Crystal & Space group & Case & Method & Remark & Result \\
\hline
KScBr4 & Cmmm & +3% shear strain between [001] and [100] & r2SCAN meta-GGA & - & harmonic mean of the directional hole effective masses 2.641 m₀ \\
TaVO5 & P21/m & uniaxial strain ∥ [100]: -1% & r2SCAN meta-GGA & doubtful: the cell's symmetry or starting geometry may have kept it from a lower structure & harmonic mean of the directional hole effective masses 2.445 m₀; σ (uniaxial, tension positive) -1.426 GPa \\
Li3SrAlTe4 & P-43m & +2% biaxial strain in (001), no Poisson relaxation & DFT-LDA & - & harmonic mean of the directional hole effective masses 0.733 m₀; E_strained − E_unstrained 5.574 meV/atom; average in-plane stress (σxx + σyy)/2 (tensile > 0) 1.422 GPa \\
TiSnSi2O8 & Pmmn & - & DFT (PBE) & - & harmonic mean of the directional hole effective masses 1.644 m₀; highest Γ-point phonon frequency of the simulation cell 829.2 cm-1; energy relative to the ordered Immm structure -3.794 meV/atom \\